{"compound": "Cs2SnHgBr6", "space_group": "R-3", "system": "(10-10) surface, 9.2 Å film", "method": "HISS", "remark": "doubtful: the cells may differ in a second way, such as a distortion that only some of them made, so their differences needn't come from the stated change", "computed minimum direct band gap [eV]": 3.480}